First-principles data

Within r²SCANh, Ca3Al2Si3O12 garnet is found to have a magnetic moment of 0.0 μB/atom.

Within HSE, alpha-CsHF2 (space group I4/mcm) is found to have a calculated band gap of 8.6 eV.

Heusler Co2HfSn (space group Fm-3m) was studied in Meep, on r²SCAN, where its wire-grid extinction ratio at 365 nm equals 51.1 dB and its wire-grid transmittance at 365 nm equals 59 %.

a (031)-oriented Mg2Pd6P surface (space group Immm) was studied in r²SCAN, where its surface energy equals 1.4 J/m2.

BaGe2O5 (barium digermanate) (space group Cmce) was studied in strained cells' stresses (r²SCAN+rVV10), where its longitudinal modulus, as AMSET was given it equals 212 GPa.

Within HSE06 with spin-orbit coupling where it matters, at 300 K, Cu2ZnSiSe2S2 (space group C2) is found to have a density-of-states mass of the electrons in HSE06 of 0.21 mₑ.

K2SnSe3 (space group P-1) was studied in r²SCAN+rVV10, where its shear modulus equals 8 GPa and its Young's modulus equals 21 GPa.

Within GGA-PBEsol, NiAs-type scandium monotelluride (space group P6_3/mmc) is found to have a shear modulus of 38 GPa and a Young's modulus of 96 GPa.

Within DD-r²SCANH, Ho3ScO6 (space group R-3) (remark: 4f levels left out) is found to have a calculated band gap of 7.2 eV.

LaMg12 (space group I4/mmm) was studied in r²SCAN, where its density equals 2.27 g/cm³, its energy above competing phases equals -2 meV/atom, its cohesive energy equals 1.95 eV/atom and its states at Fermi level equals 0.37 per eV per atom.

BaMo4(PO4)6 (space group P1) was studied in r²SCAN+U, where its magnetic moment equals 0.2 μB/atom.

La2O2Te (lanthanum oxytelluride) (space group I4/mmm) (temperature: 300) was studied in Boltzmann equation in r²SCAN, where its mean lattice thermal conductivity in r2SCAN at 300 K equals 7.9 W/(m K), its lattice thermal conductivity in its worst direction at 300 K by the Boltzmann equation in r2SCAN equals 4.24 W/(m K), its ratio of the best direction's lattice thermal conductivity to the worst's at 300 K by the Boltzmann equation in r2SCAN equals 2.30, its mean width of the phonons, as a share of their frequency, at 300 K by the Boltzmann equation in r2SCAN equals 1.62 % and its share of the lattice thermal conductivity that is tunnelling between modes at 300 K by the Boltzmann equation in r2SCAN equals 1.42 %.

Mg3MoN4 (space group Pmn21) was studied in r²SCAN, where its static dielectric constant equals 10.

a (110)-oriented NaAlTe2 surface (space group I4/mcm) was studied in r²SCAN+rVV10 (remark: may be polar), where its surface energy equals 0.8 J/m2.

double perovskite Sr2EuSbO6 was studied in Boltzmann equation in r²SCAN (remark: without scattering by spins), where its ratio of the best direction's lattice thermal conductivity to the worst's at 300 K by the Boltzmann equation in r2SCAN equals 1.06, its lattice thermal conductivity in r2SCAN at 300 K in the worst direction equals 3.00 W/(m K) and its mean lattice thermal conductivity at 300 K by the Boltzmann equation in r2SCAN equals 3.08 W/(m K).

Within G0W0 with the Wannier-Mott model (from r²SCAN), chalcopyrite silver gallium telluride (remark: with the binding by the Wannier-Mott model) is found to have a calculated optical gap by G0W0 and the Bethe-Salpeter equation of 1.22 eV and an energy of the lowest direct exciton by G0W0 and the Bethe-Salpeter equation of 1.22 eV. Measurements on AgGaTe2 (I-42d) find a band gap of 1.32 eV (chalcopyrite, 300 K).